DFT results

[DFT-PBE] Sr2HfTiO6 (Amm2), -1% uniaxial strain along [010] (remark: doubtful: the k-points may have missed a band edge, or a crossing of bands): electron effective mass m* = 2.20 m_0
[HSE06@PBE] AlIn4GaTe3Se3, sheet, +0.75% biaxial strain in its plane (remark: doubtful): electron affinity = 3.8 eV
[optB88-vdW] cubic hafnium oxysulfide (P213): Hill-averaged shear modulus GH = 59.84 GPa, polycrystalline Young's modulus (Hill) = 158.2 GPa, C11 = 225.1 GPa, C12 = 108.9 GPa, C44 = 61.04 GPa
[DFT (LDA)] Sn2SSe3 (P3m1), -1% biaxial strain in the (0001) plane: mean atomic volume = 24 A^3/atom